Simulation summary

Compound; Symmetry; System; Theory; Electron work function [eV]
orthorhombic Zr₆IrCu₅(010) surface; Cmmm; film 13.6 angstroms in thickness; r²SCAN; 3.71